Simulation summary

La<sub>5</sub>Bi<sub>4</sub>Se (Immm), (105) surface plane by PBEsol => surface energy 0.53 J/m2